Compound, Symmetry, Case, experiment, Functional, Remark, Formation energy [eV]
NaLaBiI, No. 123, "neutral point defect V_I, 32-atom cell, chemical potentials of the pure elements", -, MACE-MPA-0+D3(BJ) (machine-learned potential), -, 3.67
Hf2SSe3, No. 156, "neutral point defect S_Se (site 3 of 3), 24-atom cell, chemical potentials of the pure elements", -, LDA, doubtful: it includes the strain energy of another functional's geometry, -0.53
MoSSe, No. 187, "neutral point defect Li_i, 36-atom cell, chemical potentials of the pure elements", -, LDA, doubtful: it includes the strain energy of another functional's geometry, -1.15
Tl2WCl6, No. 225, "neutral point defect H_i, 36-atom cell, chemical potentials of the pure elements", -, PBEsol, doubtful: it includes the strain energy of another functional's geometry, 2.84
Ge2Si5, No. 8, "neutral point defect Ge_Si (site 2 of 10), Ge-rich case, periodic cell with 42 atoms", -, r2SCAN, doubtful: it includes the strain energy of another functional's geometry, 0.02
fluorite-type NbH2, No. 225, "neutral point defect V_Nb, Nb-rich case, periodic cell with 24 atoms", -, r2SCAN, doubtful: it includes the strain energy of another functional's geometry, 1.52
TaNbAl6, P4/mmm, "neutral Al-on-Ta antisite, 32-atom cell, from the pure elements", -, SevenNet-l3i5 (machine-learned potential), -, 1.77
Sn2Si4C3Ge3, No. 156, "neutral point defect Sn_Ge (site 2 of 3), 36-atom cell, chemical potentials of the pure elements", -, PBE, doubtful: it includes the strain energy of another functional's geometry, 1.31
Hf2N2O, No. 139, "neutral point defect V_N, 25-atom cell, chemical potentials of the pure elements", -, PBE, doubtful: it includes the strain energy of another functional's geometry, 4.46
WMo3Se8, No. 25, "neutral point defect Mo_Se (site 1 of 4), 24-atom cell, chemical potentials of the pure elements", -, rev-vdW-DF2, -, 4.94
Li2VAlO4, No. 59, "neutral vanadium-on-lithium antisite defect, 32-atom cell, chemical potentials of the pure elements", -, r²SCAN+rVV10, -, 2.90
cubic Laves phase MgCu2, -, "neutral point defect O_i, Cu-rich case, periodic cell with 24 atoms", -, vdW-DF2, doubtful: it includes the strain energy of another functional's geometry, -1.97
HfAl3, C2/m, "neutral Al vacancy (site 2 of 3), 32-atom cell, Al-rich", -, PBEsol, -, 1.91
CoNi2Si6, No. 71, "neutral point defect C_i, 36-atom cell, chemical potentials of the pure elements", -, r2SCAN, doubtful: it includes the strain energy of another functional's geometry, 4.25
Pd, -, "neutral point defect V_Pd, 27-atom cell, chemical potentials of the pure elements", "Pd (fcc, Fm-3m): vacancy formation energy 1.85 eV", LDA, -, 1.56
rock-salt LaSe, Fm-3m, "neutral Se vacancy, 32-atom cell, Se-rich", -, PBE, -, 4.40
ZrSnS4, No. 74, "neutral point defect V_S (next to 1 Sn and 2 Zr), 24-atom cell, chemical potentials of the pure elements", -, r2SCAN, -, 2.28
InGa2AlO6, No. 146, "neutral point defect Ga_Al, 40-atom cell, chemical potentials of the pure elements", -, SevenNet-0 (machine-learned potential), -, 2.88
hexagonal close-packed Al, -, "neutral point defect Al_i, 72-atom cell, chemical potentials of the pure elements", -, PBEsol, doubtful, 2.59
NiTe2, No. 205, "neutral point defect V_Ni, Te-rich case, periodic cell with 24 atoms", -, SevenNet-l3i5 (machine-learned potential), -, 0.04
Ge2Si3, No. 8, "neutral point defect Si_Ge (next to 4 Ge), Si-rich case, periodic cell with 30 atoms", -, PBE, doubtful: it includes the strain energy of another functional's geometry, 0.04
Hf2Zr2SnS10, No. 164, "neutral point defect Zr_Hf, 45-atom cell, chemical potentials of the pure elements", -, PET-OMat-S+D3(BJ) (machine-learned potential), -, 0.11
Co3Au, No. 221, "neutral point defect V_Au, Co-rich case, periodic cell with 32 atoms", -, PET-OMat-S (machine-learned potential), -, 2.44
InGaPSb, No. 160, "neutral point defect Ga_In (next to 1 P and 3 Sb), 32-atom cell, chemical potentials of the pure elements", -, PBEsol, -, -0.41